Pt3Rh (Pm-3m, No. 221) | PET-OMAD-S (machine-learned potential) | energy of mixing from Rh and Pt in the Fm-3m structure: -16.82 meV/atom
Ga3AsSb2 (P3m1, No. 156), neutral native Ga interstitial (Ga(i)), 24-atom cell, from the pure elements | PBEsol (remark: doubtful: it includes the strain energy of another functional's geometry) | formation energy: 1.38 eV
FeB-type TiSi (Pnma, No. 62) | PBEsol | formation energy: -0.85 eV/atom; vs expt.: formation enthalpy -39.2 kcal/mol (orthorhombic)
SnO2, (110) film, about 7 Å thick, with Hf for the outermost Sn | PBE | electron affinity: 4.39 eV
(010) ordered In0.5Al0.5N surface (Pna2_1, No. 33), 16.6 Å film | PBEsol | mean distance to the nearest neighbour: 1.933 Å | distance between the film's outermost nuclei: 15.23 Å | shortest distance between two atoms: 1.790 Å
CaFe2PAs (I4mm, No. 107), neutral As vacancy (V(As)), 25-atom cell | PBE (remark: doubtful) | density of states within about 0.4 eV of the Fermi level: 0.698 states/eV per atom | spin polarisation near the Fermi level: -10.58 % | net spin moment of the cell: 4.307 μB | largest spin moment on one atom: 1.691 μB
ordered Mg0.5Zn0.5Cl2 (P-4m2, No. 115), Li-on-Mg substitution (Li(Mg)), 1 in 4 | rev-vdW-DF2 | substitution energy: 2.86 eV
(110) zinc-blende Si0.5Ge0.5 surface, 7.9 Å film, hydrogen-capped | MACE-MPA-0 (machine-learned potential) | surface energy relative to the bulk and H2 molecules: 0.157 J/m²
(110) fct CoPt surface, 5.6 Å film | PBEsol | surface energy: 2.63 J/m2
ordered Li2Se0.5S0.5 (P4/mmm, No. 123) | PBE | highest zone-centre vibration of the computed cell: 482.9 cm⁻¹ | energy of mixing from Li2S and Li2Se in the Fm-3m structure: 6.757 meV/atom
HfWO4 (Cmmm), (010) surface, 10.4 Å film | PBEsol | work function: 3.41 eV
ordered In0.25Ga0.75S (P3m1, No. 156), Cl-on-S substitution (Cl(S)) (site 2 of 4), 1 in 16 | PBE+D3(BJ) (remark: doubtful: the moment doesn't fit the electron count, so bands are partly filled on this k-mesh) | net spin moment of the cell: 0.556 μB | largest spin moment on one atom: 0.046 μB